Calculated properties

RbLiZnTeS in C222₁ / r2SCAN meta-GGA / energy of mixing from RbLiZnTe2 and RbLiZnS2 in the I-4m2 structure 26.06 meV/atom